DFT results

crystal & system & functional & remark & activation barrier from the adsorbed reactant [eV] & energy of the transition state relative to the gas-phase reactant [eV] & energy of the transition state less that on the clean surface, both relative to the gas [eV] \\
\hline
reaction Ru(tmm)(CO)3* → Ru(CH2C(CH)CH2)(CO)3* + H* on Ru(10-15) precovered with 8.9 NH per nm² & 1.69 nm² cell, tmm: trimethylenemethane & rev-vdW-DF2 & this method missed its lab check on clean surfaces' barriers & 1.10 & -0.86 & 3.20 \\